(110)-oriented Au2Pd2V surface in I4/mmm, tetragonal, d_slab = 3.9 Å; r²SCAN; surface energy per unit area 1.61 J m⁻²
(11-20)-oriented In2Pd4LaMg surface in R-3m, rhombohedral, d_slab = 9.1 Å; LDA (remark: doubtful: it includes the strain energy of another functional's geometry); surface energy per unit area 1.28 J m⁻²
(001)-oriented PdRu6Nb5 surface in Immm, orthorhombic, d_slab = 19.1 Å; GGA-PBEsol; surface energy per unit area 2.71 J m⁻²
(11-20)-oriented Al2In2PAs3 surface in P3m1, trigonal, d_slab = 6.2 Å; r²SCAN; surface energy per unit area 0.64 J m⁻²
(11-20)-oriented AlTaTiN surface in P-6m2, hexagonal, d_slab = 6.0 Å; MACE-MPA-0 (machine-learned potential); surface energy per unit area 2.05 J m⁻²
(101)-oriented RhCaAsF surface in P4/nmm, tetragonal, d_slab = 10.8 Å; HSE (remark: doubtful: it includes the strain energy of another functional's geometry); surface energy per unit area 0.67 J m⁻²
AcOH in F-43m, (110) surface, 10.3 Å film; HSE; surface energy per unit area 0.69 J m⁻²
(100)-oriented SnIn2ZnSr surface in I4mm, tetragonal, d_slab = 9.5 Å; optB88-vdW (remark: doubtful: it includes the strain energy of another functional's geometry); surface energy per unit area 0.53 J m⁻²
CaAuAl in P-62m, (10-10) surface, 6.2 Å film; GGA-PBEsol; surface energy per unit area 0.98 J m⁻²
(11-20)-oriented MoTaSi2C4 surface in P3m1, trigonal, d_slab = 4.7 Å; GGA-PBEsol; surface energy per unit area 2.23 J m⁻²
(100)-oriented zircon-type holmium vanadate surface, d_slab = 3.6 Å; SevenNet-0 (machine-learned potential); surface energy per unit area 0.63 J m⁻²
(11-20)-oriented CuAu3Mg4 surface in R-3m, rhombohedral, d_slab = 9.1 Å; GGA-PBEsol; surface energy per unit area 0.99 J m⁻²
Hg3Zn2Te5 in I-4m2, (100) surface, 4.5 Å film; r²SCAN; surface energy per unit area 0.17 J m⁻²
Ta2RuFe3 in P63/mmc, (10-10) surface, 12.4 Å film; LDA (remark: doubtful: it includes the strain energy of another functional's geometry); surface energy per unit area 3.33 J m⁻²
YZn3 in Pnma, (001) surface, 5.0 Å film; HSE (remark: doubtful: it includes the strain energy of another functional's geometry); surface energy per unit area 1.26 J m⁻²
(11-20)-oriented AlTi2C surface in R3m, rhombohedral, d_slab = 4.5 Å; GGA-PBEsol; surface energy per unit area 2.65 J m⁻²